Hf2Zr2S5O [Cm] by MS-PBEl (remark: doubtful: it includes the strain energy of another functional's geometry) -> enthalpy of mixing ΔH_mix from the C2/m end members HfZrS₃ and HfZrO₃ 29.23 meV atom⁻¹
Zr₂Hf₂S₃O₃ [Cm, no. 8] by DFT (PBEsol) (remark: doubtful: the cell and its end members may not have kept one structure) -> enthalpy of mixing ΔH_mix from the C2/m end members HfZrS₃ and HfZrO₃ 58.57 meV atom⁻¹